Calculated properties

Crystal; Space group; Functional; Result
Fe4 Sb2 Y1; P4₂/mnm; r2SCAN; "magnetisation μ_0M 0.99 T; spin polarization at the Fermi level -64 %"
Al9 Pd3 Sr2; C2/c; r2SCAN; "ħω_p 3.08 eV; root-mean-square Fermi velocity 6.04 ×10⁵ m/s; figure of merit ρ_0λ 32.9 ×10⁻¹⁶ Ω m²; lowest plasma frequency ω_p 2.04 eV; maximum Drude plasma frequency 3.50 eV; ρλ product along the best axis 25.9 ×10⁻¹⁶ Ω m²"
Cl4 H2 Ni5 O16 Se6; C2/c; r²SCAN+U; "EFG V_zz (H) 3.22 ×10²¹ V/m²; EFG asymmetry parameter η at the H site 0.17; size of the H NMR quadrupolar coupling C_Q 0.223 MHz; highest pure quadrupole resonance frequency of hydrogen 0.176 MHz"
Cu1 Sc1 Si2; Cmcm; r2SCAN; "real relative permittivity (n² − k²) at 633 nm -1.5; Im(ε) at 633 nm 21"
Ag2 Np1 O4; C2/m; r2SCAN; magnitude of the Np spin magnetic moment with spin-orbit coupling 0.85 μB
Cu2 F1 O2; C2/c; r2SCAN; "mean Bader atomic volume of copper 9.4 Å3; mean Bader atomic volume of oxygen 12.1 Å3; mean Bader atomic volume of fluorine 12.1 Å3"
C17H11CoN3O4; Pc; HSE06; calculated E_g^dir 3.32 eV
Ni1 Pt1; Pmma; r2SCAN; bulk modulus 220 GPa